Computed values

| crystal | symmetry | method | remark | bulk modulus divided by modulus of rigidity | longitudinal sound velocity [km/s] | vt [km/s] | mean sound velocity vm [km/s] | Debye temp. [K] | lower limit of lattice thermal conductivity [W/(m K)] |
|---|---|---|---|---|---|---|---|---|---|
| ScCo6Zn6 | Immm | r2SCAN meta-GGA | metallic, and in good metals electrons carry most of the heat | 2.35 | 5.22 | 2.72 | 3.04 | 384 | 1.1 |
| rhombohedral Ba3(AsO4)2 | R-3m | r2SCAN meta-GGA | - | 2.14 | 4.76 | 2.55 | 2.85 | 338 | 0.87 |